Within rev-vdW-DF2, the reaction HCOOH* → CHOH* + O* on Rh(111) precovered with 6.0 CO per nm² (1.01 nm² cell) is found to have a r(O···C) of the scissile bond in the transition structure of 2.03 Å, a magnitude of the imaginary frequency at the transition state in the rigid-slab approximation of 347 cm^-1, a transition-state net Bader charge of the adsorbate of -0.38 e and an E_ZPE(TS) − E_ZPE(IS) of -0.07 eV. the decomposition of adsorbed cyclo[CH(O)CH2CH2CHCHCH2CH2CH] to adsorbed 1,5-cyclooctadiene and adsorbed O on Cu(111) (cod: 1,5-cyclooctadiene) was studied in rev-vdW-DF2, where its r(O···C) of the scissile bond in the transition structure equals 1.92 Å, its magnitude of the imaginary frequency at the transition state in the rigid-slab approximation equals 439 cm^-1, its transition-state net Bader charge of the adsorbate equals -0.84 e and its E_ZPE(TS) − E_ZPE(IS) equals -0.07 eV. HCOOH(ads) → CHOH(ads) + O(ads) on the Mo(110) surface was studied in rev-vdW-DF2, where its r(O···C) of the scissile bond in the transition structure equals 1.92 Å, its magnitude of the imaginary frequency at the transition state in the rigid-slab approximation equals 310 cm^-1, its transition-state net Bader charge of the adsorbate equals -1.13 e and its E_ZPE(TS) − E_ZPE(IS) equals -0.05 eV.